compound, symmetry, theory, result
mercury(II) metavanadate, #12, DFT-r2SCAN, D_calc 5.53 g/cm^3; signed distance to the hull of all other phases (positive above) -15 meV atom⁻¹; E_coh per atom 5.04 eV per atom
OsOCl₂, #71, r2SCAN+rVV10, D_calc 6.32 g/cm^3; signed distance to the hull of all other phases (positive above) -57 meV atom⁻¹; E_coh per atom 4.40 eV per atom
HfTe3, P21/m, DFT-PBE, D_calc 7.57 g/cm^3; signed distance to the hull of all other phases (positive above) 23 meV atom⁻¹; E_coh per atom 4.03 eV per atom; electronic DOS g(E_F) 0.34 per eV per atom
CeMg₇NiIn, #71, DFT-r2SCAN, D_calc 3.51 g/cm^3; signed distance to the hull of all other phases (positive above) 87 meV atom⁻¹; E_coh per atom 2.39 eV per atom; electronic DOS g(E_F) 0.56 per eV per atom